First-principles data

Calculations on tetragonal Am3Ba4O10 (I4/mmm) with r2SCAN meta-GGA yield a nearest neighbours (Am–O) of 2.17 Å and a nearest neighbours (Ba–O) of 2.55 Å.

With r2SCAN meta-GGA, we obtain for orthorhombic Cu5IrY6 (Cmmm) an interband ε2 (0.5 eV) of 76, an interband ε2 (0.75 eV) of 37, an interband ε2 (1 eV) of 22, an interband ε2 (1.25 eV) of 14, an interband ε2 (1.5 eV) of 9.1 and an interband ε2 (2 eV) of 7.9.

With r2SCAN+rVV10, we obtain for BaAgNpSe3 (Cmcm) a sizes of spin moments (with spin-orbit coupling, Np) of 3.60 μB and a net spin moment (with spin-orbit coupling) of 3.87 μB per formula unit.

Calculations on orthorhombic AuIn4IrSr2 (Amm2) with r2SCAN meta-GGA yield a calculated band gap of 0.00 eV.

With r2SCAN meta-GGA, we obtain for tetragonal Pd3RhSn4Sr2 (P-4m2) a colour CIELAB (L*) of 82, a colour CIELAB (a*) of 1, a colour CIELAB (b*) of 13 and a colour CIELAB (C*) of 13.

With r2SCAN+rVV10, we obtain for triclinic BaGa2Se6Si (P1) a mean Bader charge (Ba) of 1.55 e, a mean Bader charge (Ga) of 1.06 e, a mean Bader charge (Si) of 2.23 e and a mean Bader charge (Se) of -0.98 e.

Calculations on monoclinic CaO8SnV2 (C2/m) with r2SCAN meta-GGA yield a mean Bader basin volume (Ca) of 12.4 Å³, a mean Bader basin volume (Sn) of 9.8 Å³, a mean Bader basin volume (V) of 7.7 Å³ and a mean Bader basin volume (O) of 16.4 Å³.

With r2SCAN meta-GGA, we obtain for hexagonal HfNi2Sb (P63/mmc) an absorption of a small sphere in water (400 to 700 nm) of 11 μm²/μm³ and an absorption of a small sphere in water (700 to 1350 nm) of 5.0 μm²/μm³.

With r2SCAN meta-GGA, we obtain for tetragonal AuGa2Ti5 (I4/mcm) a mean Bader basin volume (Ti) of 12.5 Å³, a mean Bader basin volume (Au) of 28.0 Å³ and a mean Bader basin volume (Ga) of 21.6 Å³.

Calculations on orthorhombic Au4Pt (Cmmm) with r2SCAN meta-GGA yield an electrons per atom (filled shells, Pt 5d) of 9.2, a band centre from the Fermi level (filled shells, Pt 5d) of -2.43 eV, an electrons per atom (filled shells, Au 5d) of 9.7 and a band centre from the Fermi level (filled shells, Au 5d) of -4.12 eV.

With r2SCAN+U+rVV10, we obtain for CdI2-type Br2Co an electron density of states mass of 18 m_e, an effective density of conduction states at 300 K of 2e+21 per cm³, a distance to the next conduction band of its spin of 0.40 eV, a hole mass of 2.5 m_e, a hole density of states mass of 6.6 m_e and an effective density of valence states at 300 K of 4.2e+20 per cm³.

With r2SCAN+rVV10 shifted to the HSE06 gap, we obtain for tetragonal Ca2Cl5I2Rb3 (I4/mmm) an onset of direct absorption at 1 per μm of 5.33 eV, a calculated onset above band gap of 0.06 eV, an onset of direct absorption at 10 per μm of 5.97 eV, a direct absorption at 589 nm of 0.00 per μm and an efficiency of an ideal solar cell 0.5 μm thick by direct absorption of 0.0 %.

Calculations on tetragonal Al2InRh3 (P4/mmm) with r2SCAN meta-GGA yield a resistivity times mean free path along worst axis of 17.9 ×10⁻¹⁶ Ω m².

Calculations on orthorhombic Cl2MnOSn (Cmcm) with r2SCAN+U+rVV10 yield a volume of 20.5 Å³/atom.

Calculations on rhombohedral Ce3K4PuS8 (R-3m) with r2SCAN+rVV10 yield an electrons per atom (filled shells, Pu 5f) of 5.3, a band centre from the valence band top (filled shells, Pu 5f) of -1.16 eV, an electrons per atom (filled shells, S 3p) of 4.8 and a band centre from the valence band top (filled shells, S 3p) of -3.14 eV.

Calculations on CaLaIn2 (P4/mmm) with r2SCAN meta-GGA yield a volume of 29.6 Å³/atom.

Calculations on Zr2Ti3Al (P-62c) with r2SCAN meta-GGA yield a mean Bader charge (Zr) of 0.52 e, a mean Bader charge (Ti) of 0.06 e and a mean Bader charge (Al) of -1.21 e.

Calculations on Li3Tm2ScSe6 (C2/m) with r2SCAN shifted to the HSE06 gap yield a refractive index at 589 nm (perpendicular to the ab plane) of 2.56, a refractive index at 589 nm (along b) of 2.75 and a refractive index at 589 nm (along a) of 2.75.

With r2SCAN meta-GGA, we obtain for monoclinic AlRuTi6 (C2/m) a states at the Fermi level of 0.92 per eV per atom.

With r2SCAN meta-GGA, we obtain for the 121Sb Mössbauer parameters of tetragonal Bi3Pd12Sb (P4/mmm) an isomer shift against InSb (Sb) of 0.71 mm/s and a quadrupole coupling (Sb) of 0.44 mm/s.

With r2SCAN meta-GGA, we obtain for monoclinic F5LiSn (C2/c) a mean Bader basin volume (Li) of 3.1 Å³, a mean Bader basin volume (Sn) of 9.3 Å³ and a mean Bader basin volume (F) of 17.3 Å³.

Calculations on tetragonal GaHf2Pt2Sb (I-42d) with r2SCAN meta-GGA yield an electrons per atom (filled shells, Hf 5d) of 2.9, a band centre from the valence band top (filled shells, Hf 5d) of -2.60 eV, an electrons per atom (filled shells, Pt 5d) of 8.8, a band centre from the valence band top (filled shells, Pt 5d) of -4.16 eV, an electrons per atom (filled shells, Ga 4s) of 1.2 and a band centre from the valence band top (filled shells, Ga 4s) of -6.46 eV.

Calculations on monoclinic AgSb2 (P21/c) with r2SCAN+rVV10 yield a mean Bader basin volume (Ag) of 24.2 Å³ and a mean Bader basin volume (Sb) of 31.7 Å³.

Calculations on trigonal InO9Sr3Ti2 (P-3m1) with r2SCAN meta-GGA yield a states at the Fermi level per eV per atom of its element (Sr 4d) of 0.029, a states at the Fermi level per eV per atom of its element (In 5s) of 0.00, a states at the Fermi level per eV per atom of its element (In 5p) of 0.010, a states at the Fermi level per eV per atom of its element (Ti 3d) of 0.006 and a states at the Fermi level per eV per atom of its element (O 2p) of 0.50.

With r2SCAN+rVV10, we obtain for monoclinic Ce2Na3Se6Th (C2/m) a magnetic moment of 0.00 μB/atom.

Calculations on tetragonal AmFrTe4 (P4/nbm) with r2SCAN+rVV10 yield a band centre from the Fermi level (filled shells, Te 5p) of -2.28 eV.

With r2SCAN meta-GGA, we obtain for HfZr2InN (P4/mmm) a quadrupole coupling size (Zr) of 52.7 MHz, a highest NQR line (Zr) of 15.8 MHz, a field gradient Vzz (In) of -2.07 ×10²¹ V/m², a field gradient's asymmetry (In) of 0.00, a quadrupole coupling size (In) of 38.6 MHz and a highest NQR line (In) of 6.44 MHz.

With r2SCAN+rVV10, we obtain for C12H17NOZn (P-1) a distance to the next valence band of 0.24 eV.

With r2SCAN+rVV10 shifted to the HSE06 gap, we obtain for K2CuMgBr5 (Cmc21) a refractive index at 589 nm (along a) of 1.83, a refractive index at 589 nm (along b) of 1.80 and a refractive index at 589 nm (along c) of 1.81.

Calculations on orthorhombic Au5Sc6Zn (Cmmm) with r2SCAN meta-GGA yield a plasma frequency of 3.56 eV, a rms Fermi velocity of 3.90 ×10⁵ m/s, a resistivity times mean free path of 16.3 ×10⁻¹⁶ Ω m², a lowest plasma frequency of 3.17 eV, a highest plasma frequency of 4.14 eV and a resistivity times mean free path along best axis of 13.1 ×10⁻¹⁶ Ω m².

With r2SCAN+rVV10, we obtain for orthorhombic CsKP2Pt (Cmcm) a volume of 27.7 Å³/atom.

With r2SCAN+U, we obtain for monoclinic CuLa2MnO8Sr2 (C2/m) an elastic constant (C46) of 0.2 GPa.